Computed values

crystal	space group	method	result
rhombohedral Na$_{4}$Y$_{3}$SbTe$_{8}$	R-3m	r2SCAN+rVV10	5p orbital population per Te atom (occupied states) 4.8; occupied Te 5p band centre relative to the VBM -1.71 eV
Y2RuB10	Pbam	DFT-r2SCAN	4d orbital population per Y atom (occupied states) 1.6; mean energy of the filled yttrium 4d states measured from the Fermi level -3.96 eV; 4d orbital population per Ru atom (occupied states) 7.1; mean energy of the filled ruthenium 4d states measured from the Fermi level -2.78 eV; 2p orbital population per B atom (occupied states) 2.5; mean energy of the filled boron 2p states measured from the Fermi level -4.95 eV
Ti5Zn2Ga	I4/mmm	DFT-r2SCAN	3d orbital population per Ti atom (occupied states) 3.0; mean energy of the filled titanium 3d states measured from the Fermi level -1.37 eV; 3d orbital population per Zn atom (occupied states) 9.9; mean energy of the filled zinc 3d states measured from the Fermi level -7.32 eV; 4s orbital population per Ga atom (occupied states) 1.2; mean energy of the filled gallium 4s states measured from the Fermi level -6.99 eV
tetragonal CeGdCu$_{2}$O$_{2}$Te$_{2}$	P4mm	DFT-r2SCAN	4f orbital population per Gd atom (occupied states) 7.1; occupied Gd 4f band centre relative to the VBM -5.81 eV; 3d orbital population per Cu atom (occupied states) 9.8; occupied Cu 3d band centre relative to the VBM -2.95 eV; 2p orbital population per O atom (occupied states) 4.8; occupied O 2p band centre relative to the VBM -4.86 eV
wurtzite InBi	-	r2SCAN+rVV10	5s orbital population per In atom (occupied states) 1.2; mean energy of the filled indium 5s states measured from the Fermi level -5.64 eV; 5p orbital population per In atom (occupied states) 1.8; 6s orbital population per Bi atom (occupied states) 1.6; mean energy of the filled bismuth 6s states measured from the Fermi level -11.03 eV; 6p orbital population per Bi atom (occupied states) 3.4
TmCo2Ge2	I4/mmm	DFT-r2SCAN	5d orbital population per Tm atom (occupied states) 2.2; mean energy of the filled thulium 5d states measured from the Fermi level -3.16 eV; 3d orbital population per Co atom (occupied states) 7.9; mean energy of the filled cobalt 3d states measured from the Fermi level -2.13 eV; 4s orbital population per Ge atom (occupied states) 1.3; mean energy of the filled germanium 4s states measured from the Fermi level -9.70 eV
monoclinic C$_{3}$H$_{5}$F$_{5}$O$_{2}$S	P2$_{1}$/c	r2SCAN+rVV10	2p orbital population per C atom (occupied states) 2.7; occupied C 2p band centre relative to the VBM -4.29 eV; 1s orbital population per H atom (occupied states) 0.6; occupied H 1s band centre relative to the VBM -4.84 eV; 2p orbital population per O atom (occupied states) 4.7; occupied O 2p band centre relative to the VBM -3.09 eV
orthorhombic CsCN$_{7}$	P2$_{1}$2$_{1}$2$_{1}$	DFT-r2SCAN	5p orbital population per Cs atom (occupied states) 6.0; occupied Cs 5p band centre relative to the VBM -6.48 eV; 2p orbital population per C atom (occupied states) 2.0; occupied C 2p band centre relative to the VBM -5.66 eV; 2p orbital population per N atom (occupied states) 3.1; occupied N 2p band centre relative to the VBM -4.02 eV
monoclinic C$_{7}$H$_{6}$O$_{3}$S	P2$_{1}$/c	r2SCAN+rVV10	3p orbital population per S atom (occupied states) 3.7; occupied S 3p band centre relative to the VBM -3.63 eV
monoclinic barium palladium telluride (BaPd$_{2}$Te$_{4}$)	P2$_{1}$/m	r2SCAN+rVV10	5p orbital population per Ba atom (occupied states) 6.0; occupied Ba 5p band centre relative to the VBM -13.58 eV; 4d orbital population per Pd atom (occupied states) 9.3; occupied Pd 4d band centre relative to the VBM -2.70 eV; 5s orbital population per Te atom (occupied states) 1.8; occupied Te 5s band centre relative to the VBM -11.06 eV
tetragonal LaPdIn$_{5}$ intermetallic	P4/mmm	DFT-r2SCAN	5d orbital population per La atom (occupied states) 2.5; mean energy of the filled lanthanum 5d states measured from the Fermi level -2.48 eV; 4f orbital population per La atom (occupied states) 0.2; mean energy of the filled lanthanum 4f states measured from the Fermi level -1.15 eV; 4d orbital population per Pd atom (occupied states) 9.3; mean energy of the filled palladium 4d states measured from the Fermi level -3.60 eV
trigonal actinium copper cobalt oxide (Ac$_{3}$Cu$_{2}$CoO$_{9}$)	P-3m1	r2SCAN+U	3d orbital population per Cu atom (occupied states) 9.0; mean energy of the filled copper 3d states measured from the Fermi level -3.61 eV; 3d orbital population per Co atom (occupied states) 7.0; mean energy of the filled cobalt 3d states measured from the Fermi level -3.87 eV; 6d orbital population per Ac atom (occupied states) 1.0; mean energy of the filled actinium 6d states measured from the Fermi level -3.40 eV
hexagonal La$_{3}$YBi$_{5}$ intermetallic	P6$_{3}$/mcm	r2SCAN+rVV10	6p orbital population per Bi atom (occupied states) 3.5; mean energy of the filled bismuth 6p states measured from the Fermi level -2.04 eV
monoclinic lanthanum tin germanide (La$_{4}$Sn$_{5}$Ge$_{2}$)	P2/m	DFT-r2SCAN	5d orbital population per La atom (occupied states) 2.2; mean energy of the filled lanthanum 5d states measured from the Fermi level -2.16 eV; 4f orbital population per La atom (occupied states) 0.1; mean energy of the filled lanthanum 4f states measured from the Fermi level -1.43 eV; 5s orbital population per Sn atom (occupied states) 1.4; mean energy of the filled tin 5s states measured from the Fermi level -7.20 eV
monoclinic Y$_{2}$Co$_{2}$In intermetallic	C2/c	DFT-r2SCAN	4d orbital population per Y atom (occupied states) 2.1; mean energy of the filled yttrium 4d states measured from the Fermi level -1.82 eV; 3d orbital population per Co atom (occupied states) 7.9; mean energy of the filled cobalt 3d states measured from the Fermi level -1.89 eV; 5s orbital population per In atom (occupied states) 1.2; mean energy of the filled indium 5s states measured from the Fermi level -6.02 eV
orthorhombic CuSbS	Pmn2$_{1}$	DFT-r2SCAN	3d orbital population per Cu atom (occupied states) 9.6; mean energy of the filled copper 3d states measured from the Fermi level -3.33 eV; 5s orbital population per Sb atom (occupied states) 1.8; mean energy of the filled antimony 5s states measured from the Fermi level -9.27 eV; 5p orbital population per Sb atom (occupied states) 3.1; mean energy of the filled antimony 5p states measured from the Fermi level -3.78 eV
Sc5NiGa4	P4/mmm	DFT-r2SCAN	4p orbital population per Ga atom (occupied states) 2.4; mean energy of the filled gallium 4p states measured from the Fermi level -2.70 eV
tetragonal Ti$_{2}$Pd$_{9}$Ag intermetallic	P4/mmm	DFT-r2SCAN	3d orbital population per Ti atom (occupied states) 2.6; mean energy of the filled titanium 3d states measured from the Fermi level -2.56 eV; 4d orbital population per Pd atom (occupied states) 9.3; mean energy of the filled palladium 4d states measured from the Fermi level -2.85 eV; 4d orbital population per Ag atom (occupied states) 9.8; mean energy of the filled silver 4d states measured from the Fermi level -4.26 eV
tetragonal iron arsenide (Fe$_{2}$As)	P4/nmm	DFT-r2SCAN	3d orbital population per Fe atom (occupied states) 6.7; mean energy of the filled iron 3d states measured from the Fermi level -2.79 eV; 4s orbital population per As atom (occupied states) 1.7; mean energy of the filled arsenic 4s states measured from the Fermi level -11.98 eV; 4p orbital population per As atom (occupied states) 4.0; mean energy of the filled arsenic 4p states measured from the Fermi level -4.38 eV
VMoO5	Cm	r2SCAN+U+rVV10	3d orbital population per V atom (occupied states) 2.9; occupied V 3d band centre relative to the VBM -4.45 eV; 4d orbital population per Mo atom (occupied states) 3.4; occupied Mo 4d band centre relative to the VBM -5.33 eV; 2p orbital population per O atom (occupied states) 4.7; occupied O 2p band centre relative to the VBM -4.14 eV
tetragonal barium yttrium iron oxide (BaYFe$_{2}$O$_{5}$)	P4/mmm	r2SCAN+U	2p orbital population per O atom (occupied states) 5.1; occupied O 2p band centre relative to the VBM -4.15 eV
monoclinic sodium neodymium osmium oxide (NaNd$_{2}$OsO$_{6}$)	P2$_{1}$/c	DFT-r2SCAN	5d orbital population per Nd atom (occupied states) 1.2; occupied Nd 5d band centre relative to the VBM -3.87 eV; 5d orbital population per Os atom (occupied states) 5.2; occupied Os 5d band centre relative to the VBM -4.35 eV; 2p orbital population per O atom (occupied states) 4.9; occupied O 2p band centre relative to the VBM -3.38 eV
Al(NH3)2I3	C2/m	r2SCAN+rVV10	5p orbital population per I atom (occupied states) 5.4; occupied I 5p band centre relative to the VBM -1.47 eV
orthorhombic barium thallium oxide (Ba$_{7}$Tl$_{3}$O$_{2}$)	Cmmm	DFT-r2SCAN	5p orbital population per Ba atom (occupied states) 5.9; mean energy of the filled barium 5p states measured from the Fermi level -14.14 eV; 6s orbital population per Tl atom (occupied states) 1.7; mean energy of the filled thallium 6s states measured from the Fermi level -5.97 eV; 6p orbital population per Tl atom (occupied states) 3.0; mean energy of the filled thallium 6p states measured from the Fermi level -0.65 eV